{"compound": "VSi2 (vanadium silicide)", "space_group": "#180", "system": "jump of one matrix silicon atom into an adjacent vacant silicon site, 2.47 Å jump with fractional vector 0.33, 0.16, 0.33", "method": "PBEsol + a wind-force scattering model", "remark": "the same calculation in r2SCAN missed its lab check; its sign is often wrong in transition metals", "wind effective charge–resistivity product K for current along the hop direction (negative if the atom is pushed with the electrons) [uOhm cm]": -41}
{"compound": "the reaction Ru(tmm)(CO)* → Ru(CO)* + tmm* on Ru(0001)", "system": "tmm: trimethylenemethane", "method": "r2SCAN+rVV10//rev-vdW-DF2", "remark": "this method puts whole depositions too far uphill", "reaction energy relative to isolated adsorbed species, without coadsorbate interactions [eV]": 0.16}
{"compound": "RhF(CO)2⁻ formation from gaseous RhF(CO)3 by electron-induced dipolar dissociation with loss of CO⁺", "method": "CCSD(T)//ωB97X-D3(BJ)", "remark": "not checked against measurements", "thermodynamic threshold (T = 0 K) [eV]": 13.20}
{"compound": "near-interfacial V_O defect with one N atom added, a-Al2O3 on a-SiO2", "system": "1.2 Å into the amorphous Al2O3 from interface 1", "method": "HISS", "remark": "one site in one model; shallow levels aren't counted; includes a wider rearrangement of the stack", "preferred charge state for a Fermi level at the valence band top of amorphous Al2O3 [e]": 3, "equilibrium charge state at E_F = E_C in a-Al2O3 [e]": -1}
{"compound": "threefold-coordinated Si atom with one dangling bond and three O neighbours, near the interface between SiO2 and Si(111)", "system": "4.8 Å into the amorphous SiO2 from interface 2", "method": "HISS", "remark": "one site in one model; shallow levels aren't counted", "stable defect charge at E_F − E_V = 0, with E_V that of Si [e]": 1, "most stable charge state for a Fermi level at the Si conduction-band edge [e]": 0.00}
{"compound": "amorphous Al2O3 with 7.2 OH per nm²", "system": "reaction [C4H9O3P]H* + Hf(NMe2)4 → [C4H9O3P]Hf(NMe2)3* + HNMe2 (Hf(NMe2)4 = tetrakis(dimethylamido)hafnium) at a full inhibitor layer of butylphosphonic acid (bound by BuPO3H2 + OH* → PC4H10O3* + H2O; 5.4 per nm²), less one molecule per cell,, 1.11 nm² cell, gas at 10 Pa", "method": "transition-state theory on HSE06-D3(BJ)//r2SCAN+rVV10", "remark": "not checked against measurements; an upper limit; one patch of a glass that a learned potential made; the reference layer relaxed to a lower form; the slab has a lower form; with estimated vibrations", "base-10 logarithm of the per-site net rate in s⁻¹ at 150 °C, assuming no competing reactions": 4.1, "base-10 logarithm of the per-site net rate in s⁻¹ at 250 °C, assuming no competing reactions": 4.1, "base-10 logarithm of the per-site net rate in s⁻¹ at 350 °C, assuming no competing reactions": 4.0}
{"compound": "gas-phase dissociative ionization e⁻ + MoCpCl(CO)3 → MoCp(CO)3 + Cl⁺ + 2 e⁻", "method": "B2GP-PLYP-D3(BJ)//ωB97X-D3(BJ)", "remark": "not checked against measurements", "thermodynamic threshold (T = 0 K) [eV]": 16.02}
{"compound": "tetragonal (P42/nmc) Hf0.25Zr0.75O2 with Sr on 3.12% of the cation sites and compensating vacancies on 1.56% of the O sites", "system": "stress-free, one quasi-random Zr24Hf7SrO63 cell", "method": "r2SCAN+rVV10", "remark": "not checked against measurements; the tetragonal cell is distorted, and is tetragonal only on average", "average ion-clamped dielectric constant ε_∞": 4.97}